Calculated properties

Crystal & Symmetry & Theory & a-axis length [Å] & Length of lattice vector c [Å] & ρ [g/cm3] & Nearest-neighbor distance averaged over all atoms [Å] & Minimum first-shell distance around O [Å] & Longest O bond length in the first coordination shell [Å] & measured \\
\hline
tetragonal cadmium ferrite (CdFe$_2$O$_4$) & I4$_1$/amd, No. 141 & r²SCAN & 6.123 & 8.834 & 5.778 & 2.049 & 2.031 & 2.157 & CdFe2O4 (spinel, Fd-3m): density = 5.76 g/cm³ (X-ray density) \\